First-principles data

| formula | symmetry | system | method | remark | isotropic hf interaction constant a of ⁶⁹Ga [MHz] | ⁶⁹Ga anisotropic hyperfine parameter b (A∥ = a + 2b) [MHz] |
|---|---|---|---|---|---|---|
| wurtzite GaN | P63mc | Sr on Ga's site, charge 0, spin 1/2, about Cs symmetry, nucleus: Ga with 4 N at 1.93 to 1.95 Å, 4.61 Å from the atom with the most spin, mean of 2 alike | HSE06 hybrid DFT | rough, as it's sensitive to the k-mesh; the isotropic part lacks core polarization | -2.28 | 3.10 |
| monoclinic Ga2O3 | - | Ge substitutional on Ga paired with a Ti substitutional on Ga, charge +1, spin 1/2, on the Ga site with 4 O at a mean 1.84 Å and the Ga site with 6 O at a mean 2.00 Å, about C1 symmetry, nucleus: Ga with 4 O at 1.83 to 1.87 Å, 3.43 Å from the atom with the most spin | DD-PBE0 on HSE06 geometries | rough, as it's sensitive to the k-mesh; the isotropic part lacks core polarization | 11.4 | 0.66 |
| zincblende GaAs | - | B substitutional on Ga paired with a Ga-on-As antisite, charge +1, spin 1/2, about Cs symmetry, nucleus: Ga with 4 As at 2.45 to 2.48 Å, 6.08 Å from the atom with the most spin, mean of 2 alike | PBEsol on HSE06 geometries | probably depends on the cell's size; the isotropic part lacks core polarization | 19.2 | 4.31 |
| InGaZnO4 | P2/m | vacancy of O next to a vacancy of O, Ga and Zn ordered in rows, charge +1, spin 1/2, on the O site with 3 In and 1 Zn at a mean 2.12 Å and the O site with 3 In and 1 Zn at a mean 2.12 Å, about C2h symmetry, nucleus: Ga with 5 O at 1.88 to 2.15 Å, 3.62 Å from the atom with the most spin, mean of 4 alike | HSE06 hybrid DFT | this charge is never the stable one; the isotropic part lacks core polarization | 15.1 | 0.15 |